[HSE06 on r2SCAN geometries] amorphous InGaZnO4 (cooled at 3 K/ps), O atom (bonded to 2 Ga and 2 Zn; to 1 Ga and 2 Zn without the defect; 2.81 Å from the defect) at an O vacancy holding two H (charge +2; as one H on metal and a hydroxyl; the missing O was bonded to 2 In and 2 Zn; nearest metals In at 2.1 Å, In at 2.1 Å, Zn at 2.2 Å, Zn at 2.5 Å and Ga at 3.4 Å) (remark: such values missed their lab check; a learned potential made the glass): nuclear quadrupole coupling constant C_Q of ¹⁷O = 1.77 MHz
[LAK on r2SCAN geometries] amorphous GaZnO_x (Ga/Zn = 2/1), O atom (bonded to 1 Ga and 2 Zn at 1.85 to 1.95 Å), pristine structure from quench run 7 (remark: such values missed their lab check; a learned potential made the glass; the sign means little, as η is near 1): nuclear quadrupole coupling constant C_Q of ¹⁷O = -4.86 MHz
[HSE06 on r2SCAN geometries] amorphous InZnO_x (In/Zn = 1/5), O atom (bonded to 4 Zn; 3.28 Å from the defect) at interstitial H (charge -1; as a hydroxyl; nearest metals Zn at 2.0 Å, Zn at 2.3 Å, Zn at 2.5 Å, Zn at 2.5 Å and Zn at 2.8 Å) (remark: such values missed their lab check; a learned potential made the glass; it may ionize in a larger cell; metals trap two of the electrons, and in HSE06 such forms are almost never as stable as charge +1): nuclear quadrupole coupling constant C_Q of ¹⁷O = 2.95 MHz
[HSE06 on r2SCAN geometries] amorphous Ga-Zn oxide (Ga:Zn = 1:2), O atom (neighbours Ga at 1.87 Å (which has 4 O), Zn at 1.97 Å (4 O), Zn at 2.03 Å (4 O), Zn at 2.43 Å (5 O); 2.29 Å from the defect) at an O vacancy (charge +2; the missing O was bonded to 1 Ga and 2 Zn; nearest metals Zn at 2.0 Å, Ga at 2.0 Å, Zn at 2.2 Å, Ga at 3.2 Å and Zn at 3.2 Å) (remark: such values missed their lab check; a learned potential made the glass; includes a lasting rearrangement of the glass): nuclear quadrupole coupling constant C_Q of ¹⁷O = 4.41 MHz, η_Q = 0.75
[r2SCAN meta-GGA] amorphous InGaO_x (In/Ga = 3/1), O atom (bonded to 2 In and 1 Ga; 3.17 Å from the defect) at interstitial H (charge -1; as H on metal; nearest metals In at 1.8 Å, In at 2.1 Å, In at 2.8 Å, In at 2.9 Å and In at 3.5 Å) (remark: such values missed their lab check; a learned potential made the glass; usually not the lowest form at this charge): nuclear quadrupole coupling constant C_Q of ¹⁷O = 4.91 MHz, η_Q = 0.63
[r2SCAN with semicore states] a-Ga2O3, O atom (bonded to 3 Ga at 1.81 to 2.09 Å), pristine structure from quench run 8 (remark: such values missed their lab check; a learned potential made the glass): nuclear quadrupole coupling constant C_Q of ¹⁷O = -5.52 MHz
[LAK on r2SCAN geometries] amorphous InGaZnO_x (In/Ga/Zn molar ratio 1/4/1), O atom (bonded to 2 Ga and 1 Zn; 2.66 Å from the defect) at interstitial H (charge -1; as H on metal; nearest metals Ga at 1.7 Å, Zn at 1.9 Å, Ga at 2.5 Å, Ga at 2.6 Å and Ga at 3.2 Å) (remark: such values missed their lab check; a learned potential made the glass; usually not the lowest form at this charge): nuclear quadrupole coupling constant C_Q of ¹⁷O = 4.59 MHz
[r2SCAN with semicore states] amorphous InGaZnO_x (In/Ga/Zn molar ratio 2/1/2), O atom (bonded to 3 In at 2.10 to 2.18 Å), pristine structure from quench run 5 (remark: such values missed their lab check; a learned potential made the glass): nuclear quadrupole coupling constant C_Q of ¹⁷O = 3.98 MHz
[LAK on r2SCAN geometries] amorphous InZnO_x (In/Zn = 5/1), O atom (bonded to 2 In and 1 Zn; 2.90 Å from the defect) at an O vacancy (charge 0; the missing O was bonded to 2 In and 2 Zn; nearest metals In at 1.6 Å, Zn at 1.9 Å, In at 2.2 Å, Zn at 2.7 Å and In at 3.8 Å) (remark: such values missed their lab check; a learned potential made the glass; it may ionize in a larger cell): nuclear quadrupole coupling constant C_Q of ¹⁷O = 4.67 MHz
[HSE06 on r2SCAN geometries] amorphous GaZnO_x (Ga/Zn = 1/5), O atom (bonded to 4 Zn; 2.39 Å from the defect) at an O vacancy holding two H (charge 0; as two H on metals; the missing O was bonded to 1 Ga and 3 Zn; nearest metals Ga at 1.6 Å, Zn at 2.1 Å, Zn at 2.2 Å, Zn at 3.0 Å and Zn at 3.5 Å) (remark: such values missed their lab check; a learned potential made the glass; includes a lasting rearrangement of the glass): nuclear quadrupole coupling constant C_Q of ¹⁷O = -1.25 MHz
[r2SCAN meta-GGA] amorphous InGaZnO_x (In/Ga/Zn molar ratio 5/1/6), O atom (bonded to 2 In and 2 Zn; 2.93 Å from the defect) at an O vacancy holding two H (charge 0; as two H on metals; the missing O was bonded to 4 Zn; nearest metals Zn at 1.9 Å, Zn at 1.9 Å, Zn at 1.9 Å, Zn at 2.2 Å and Ga at 3.5 Å) (remark: such values missed their lab check; a learned potential made the glass): nuclear quadrupole coupling constant C_Q of ¹⁷O = -1.63 MHz, η_Q = 0.49
[HSE06 on r2SCAN geometries] amorphous GaZnO_x (Ga/Zn = 1/1), O atom (bonded to 2 Ga and 2 Zn; to 2 Ga and 1 Zn without the defect; 2.96 Å from the defect) at an O vacancy (charge 0; the missing O was bonded to 2 Ga and 1 Zn; nearest metals Ga at 1.6 Å, Zn at 1.7 Å, Ga at 2.8 Å, Zn at 3.0 Å and Ga at 3.2 Å) (remark: such values missed their lab check; a learned potential made the glass): nuclear quadrupole coupling constant C_Q of ¹⁷O = 5.44 MHz
[LAK on r2SCAN geometries] amorphous In-Ga-Zn oxide (In:Ga:Zn = 1:3:6), O atom (bonded to 1 In and 2 Ga; 3.27 Å from the defect) at an O vacancy (charge 0; the missing O was bonded to 1 Ga and 3 Zn; nearest metals Zn at 1.7 Å, Zn at 1.7 Å, Zn at 1.9 Å, Ga at 2.1 Å and Ga at 3.3 Å) (remark: such values missed their lab check; a learned potential made the glass): nuclear quadrupole coupling constant C_Q of ¹⁷O = 4.06 MHz
[LAK on r2SCAN geometries] amorphous InGaZnO_x (In/Ga/Zn molar ratio 4/1/1), O atom (bonded to 2 In and 1 Ga; 3.97 Å from the defect) at an O vacancy (charge +2; the missing O was bonded to 4 In; nearest metals In at 2.2 Å, In at 2.5 Å, In at 2.5 Å, In at 2.6 Å and In at 3.1 Å) (remark: such values missed their lab check; a learned potential made the glass): nuclear quadrupole coupling constant C_Q of ¹⁷O = 5.06 MHz
[HSE06 on r2SCAN geometries] amorphous InGaZnO_x (In/Ga/Zn molar ratio 1/1/4), O atom (bonded to 4 Zn; 3.89 Å from the defect) at an O vacancy (charge +2; the missing O was bonded to 1 Ga and 2 Zn; nearest metals Zn at 2.1 Å, Zn at 2.3 Å, Ga at 2.9 Å, Zn at 3.1 Å and Zn at 3.2 Å) (remark: such values missed their lab check; a learned potential made the glass; the sign means little, as η is near 1): nuclear quadrupole coupling constant C_Q of ¹⁷O = 2.41 MHz
[LAK on r2SCAN geometries] amorphous In-Zn oxide (In:Zn = 1:1), O atom (bonded to 4 In at 2.11 to 2.27 Å) (the higher in coupling of 2 such), defect-free, quenched sample 6 (remark: such values missed their lab check; a learned potential made the glass): nuclear quadrupole coupling constant C_Q of ¹⁷O = 1.84 MHz